Within LAK on r²SCAN geometries, an O atom (bonded to 1 Ga and 2 Zn; 3.19 Å from the defect) at an O vacancy (charge 0; the missing O was bonded to 2 In and 2 Zn; nearest metals In at 1.4 Å, Zn at 2.0 Å, Zn at 2.0 Å, Zn at 3.3 Å and Ga at 3.3 Å) in a-InGaZnO₄ model prepared by cooling at 270 K/ps (remark: such values missed their lab check; a learned potential made the glass; the structure isn't a minimum in HSE06; includes a lasting rearrangement of the glass) is found to have a C_Q (e²qQ/h) of ¹⁷O of 5.25 MHz.